Computed values

formula; symmetry; case; functional; remark; result; experimental value
SrCuAgGeS₃Se; P1, no. 1; -; HSE06 hybrid DFT; doubtful: this method may have relaxed the cell to another structure than the given one; calculated smallest direct gap 2.087 eV; -
Ga₃Al₄P₇; I4̄m2, no. 119; -; TPSS; -; calculated smallest direct gap 1.682 eV; -
Sn₃S₂Se₄; Cm, no. 8; under biaxial strain of +1% in the (001) plane; HSE06+D3(BJ); -; calculated smallest direct gap 1.513 eV; -
Ba₂Cu₂STeSe; Cm, no. 8; -; DFT-LDA; -; calculated smallest direct gap 0.890 eV; -
Cd₃STe₂; Cmc2₁, no. 36; keeping the Hg₃STe₂ lattice; HISS; -; calculated smallest direct gap 2.006 eV; -
GeS₂; I4̄2d, no. 122; under biaxial strain of +1.5% in the (001) plane; HISS; -; "calculated smallest direct gap 4.618 eV; E(ε) − E(0) 0.703 meV atom⁻¹; direction-averaged in-plane stress σip (positive for tension) 0.309 GPa"; -
B3As2Sb; P3m1; -2.25% biaxial strain in the (10-10) plane, other dimensions held; DFT-LDA; -; calculated smallest direct gap 1.494 eV; -
tetradymite-type Bi₂Te₂Se; R3̄m, no. 166; -1.5% strain applied along the [11̄00] axis; DFT-LDA; -; calculated smallest direct gap 0.228 eV; unstrained Bi2Te2Se (R-3m): band gap = 0.3 eV